Relaxed structures from a DFT study of a free-standing 1.86 nm diameter [2-1-10] nanowire of WC (P-6m2); 76 atoms per repeat

They can include metastable forms, forms that only their symmetry keeps from distorting, and reference structures, such as a clean host or a free molecule. Many lattices were held, and may come from another functional.

A wire (38 C and 38 W atoms), relaxed in PBEsol:
76
Lattice="2.9164 0 0 0 29.1 0 0 -14.55 25.2013" pbc="T F F"
W 1.458 3.155 5.006
W 1.458 5.966 4.967
W 1.458 8.829 4.974
W 1.458 11.641 5.029
C 0 4.605 5.749
C 0 7.395 5.726
C 0 1.875 5.755
C 0 10.187 5.764
C 0 12.92 5.787
W 0 0.497 7.23
W 0 14.285 7.277
W 0 3.215 7.417
W 0 5.999 7.422
W 0 8.782 7.428
W 0 11.566 7.438
C 1.458 1.756 8.19
C 1.458 13.022 8.222
C 1.458 4.594 8.258
C 1.458 7.387 8.267
C 1.458 10.181 8.272
W 1.458 0.306 9.798
W 1.458 14.464 9.846
W 1.458 3.143 9.913
W 1.458 5.972 9.935
W 1.458 8.793 9.94
W 1.458 11.625 9.933
C 0 -0.827 10.589
C 0 15.6 10.645
C 0 1.736 10.725
C 0 4.55 10.754
C 0 7.379 10.765
C 0 10.21 10.764
C 0 13.029 10.753
W 0 0.213 12.369
W 0 3.102 12.421
W 0 5.952 12.431
W 0 8.794 12.432
W 0 11.644 12.43
W 0 14.549 12.416
C 1.458 -0.838 13.276
C 1.458 1.71 13.256
C 1.458 4.534 13.256
C 1.458 7.372 13.256
C 1.458 10.209 13.254
C 1.458 13.048 13.261
C 1.458 15.594 13.394
W 1.458 3.11 14.925
W 1.458 5.955 14.926
W 1.458 8.786 14.924
W 1.458 11.623 14.915
W 1.458 0.236 14.991
W 1.458 14.43 15.018
C 0 4.553 15.744
C 0 7.375 15.749
C 0 10.195 15.738
C 0 1.713 15.793
C 0 13.025 15.764
C 0 -0.806 16.049
W 0 3.17 17.409
W 0 5.977 17.43
W 0 8.784 17.425
W 0 11.594 17.393
W 0 14.306 17.403
W 0 0.44 17.532
C 1.458 4.569 18.248
C 1.458 10.202 18.234
C 1.458 1.773 18.289
C 1.458 7.385 18.262
C 1.458 13.021 18.272
W 1.458 3.241 19.848
W 1.458 11.55 19.83
W 1.458 5.999 19.963
W 1.458 8.785 19.955
C 0 4.467 20.544
C 0 10.328 20.524
C 0 7.396 20.564

A wire (38 C and 38 W atoms), relaxed in r2SCAN:
76
Lattice="2.9164 0 0 0 29.1 0 0 -14.55 25.2013" pbc="T F F"
W 1.458 5.949 4.921
W 1.458 8.849 4.929
W 1.458 3.139 4.958
W 1.458 11.66 4.984
C 0 1.851 5.704
C 0 4.591 5.707
C 0 7.397 5.662
C 0 10.204 5.723
C 0 12.947 5.739
W 0 0.469 7.173
W 0 14.317 7.223
W 0 3.192 7.378
W 0 5.992 7.383
W 0 8.791 7.39
W 0 11.592 7.402
C 1.458 1.722 8.163
C 1.458 4.579 8.226
C 1.458 7.387 8.235
C 1.458 10.196 8.241
C 1.458 13.056 8.199
W 1.458 0.267 9.78
W 1.458 14.502 9.833
W 1.458 3.122 9.892
W 1.458 5.965 9.912
W 1.458 8.799 9.918
W 1.458 11.647 9.914
C 0 -0.858 10.575
C 0 15.63 10.636
C 0 1.715 10.714
C 0 4.536 10.741
C 0 13.048 10.745
C 0 7.379 10.751
C 0 10.223 10.752
W 0 0.174 12.368
W 0 3.081 12.417
W 0 5.944 12.426
W 0 8.8 12.427
W 0 11.663 12.427
W 0 14.587 12.418
C 1.458 -0.869 13.288
C 1.458 1.688 13.26
C 1.458 4.52 13.259
C 1.458 7.371 13.261
C 1.458 10.221 13.258
C 1.458 13.068 13.265
C 1.458 15.626 13.408
W 1.458 3.089 14.937
W 1.458 5.947 14.938
W 1.458 8.792 14.936
W 1.458 11.643 14.929
W 1.458 0.201 15.011
W 1.458 14.464 15.035
C 0 1.687 15.813
C 0 4.539 15.764
C 0 7.374 15.771
C 0 10.208 15.758
C 0 13.052 15.79
C 0 -0.841 16.098
W 0 3.15 17.439
W 0 11.614 17.422
W 0 14.335 17.434
W 0 5.971 17.459
W 0 8.791 17.453
W 0 0.41 17.565
C 1.458 1.746 18.349
C 1.458 4.558 18.284
C 1.458 7.386 18.299
C 1.458 10.215 18.269
C 1.458 13.054 18.335
W 1.458 3.234 19.89
W 1.458 11.56 19.867
W 1.458 6 20.01
W 1.458 8.787 20
C 0 4.453 20.603
C 0 7.4 20.626
C 0 10.351 20.583

A wire (38 C and 38 W atoms, net moment 0.9 μB), relaxed in r2SCAN:
76
Lattice="2.9164 0 0 0 29.1 0 0 -14.55 25.2013" pbc="T F F"
W 1.458 5.948 4.92
W 1.458 8.85 4.928
W 1.458 3.141 4.957
W 1.458 11.659 4.981
C 0 1.854 5.708
C 0 4.59 5.709
C 0 7.397 5.659
C 0 10.205 5.725
C 0 12.944 5.742
W 0 0.466 7.171
W 0 14.318 7.221
W 0 3.191 7.38
W 0 5.992 7.383
W 0 8.791 7.39
W 0 11.592 7.404
C 1.458 1.723 8.163
C 1.458 4.579 8.227
C 1.458 7.387 8.234
C 1.458 10.197 8.242
C 1.458 13.055 8.201
W 1.458 0.27 9.78
W 1.458 14.502 9.832
W 1.458 3.123 9.893
W 1.458 5.965 9.912
W 1.458 8.799 9.918
W 1.458 11.647 9.915
C 0 -0.855 10.578
C 0 15.626 10.636
C 0 1.715 10.715
C 0 4.536 10.743
C 0 13.049 10.748
C 0 7.379 10.751
C 0 10.223 10.753
W 0 0.174 12.37
W 0 3.079 12.418
W 0 5.943 12.427
W 0 8.799 12.427
W 0 11.663 12.429
W 0 14.59 12.425
C 1.458 -0.869 13.287
C 1.458 1.685 13.264
C 1.458 4.518 13.261
C 1.458 7.37 13.26
C 1.458 10.221 13.259
C 1.458 13.066 13.274
C 1.458 15.629 13.4
W 1.458 3.09 14.94
W 1.458 5.946 14.938
W 1.458 8.789 14.936
W 1.458 11.635 14.931
W 1.458 0.196 15.015
W 1.458 14.457 15.028
C 0 1.691 15.822
C 0 4.539 15.766
C 0 7.374 15.77
C 0 10.205 15.759
C 0 13.052 15.786
C 0 -0.826 16.066
W 0 3.152 17.44
W 0 11.612 17.421
W 0 14.335 17.431
W 0 5.971 17.46
W 0 8.789 17.453
W 0 0.411 17.576
C 1.458 1.755 18.335
C 1.458 4.56 18.287
C 1.458 7.387 18.299
C 1.458 10.216 18.271
C 1.458 13.052 18.324
W 1.458 3.232 19.898
W 1.458 11.561 19.873
W 1.458 5.998 20.007
W 1.458 8.788 19.998
C 0 4.453 20.598
C 0 7.4 20.623
C 0 10.35 20.58
